We ran HSE06 hybrid DFT on Cs₂Pb₂I₅Br (No. 139) (remark: doubtful: it includes the strain energy of another functional's geometry) and found that its alloy formation enthalpy from the Pm3̄m parent compounds CsPbBr₃ and CsPbI₃ is 3.307 meV/atom.